First-principles data

interstitial O near the SiO$_{2}$/Si(111) interface, 2.9 Å into the amorphous SiO2 from interface 1, bonded to 1 O + 1 Si at charge 0, bonded to 2 Si at charge -2 / TASK (remark: one site in one model; includes a wider rearrangement of the stack; the same calculation in HSE06 missed its lab check) / Hubbard U of the defect level, U_eff, with q = -1 as the middle charge state -1.45 eV
hydrogen-terminated germanium (111) with one Ge-H bond per top-layer atom, etch step (*Ge)3Ge• + BCl3(g) → (*Ge)3GeCl + BCl2(g) (the dangling bond taking Cl from BCl3), 1.25 nm² cell / r2SCAN+rVV10 / length of the newly formed Ge–Cl bond in the product 2.20 Å